Simulation summary

diamond cubic silicon, Ag on a lattice site ($\mathrm{Ag_{Si}}$), charge -2, spin 1/2, about C1 symmetry, nucleus: Si with 4 Si at 2.35 to 2.36 Å, 3.84 Å from the atom with the most spin | PBEsol on HSE06 geometries (remark: the isotropic part lacks core polarization) | isotropic ²⁹Si hyperfine coupling a: -18.8 MHz | axial ²⁹Si hyperfine coupling b (A∥ = a + 2b): -2.35 MHz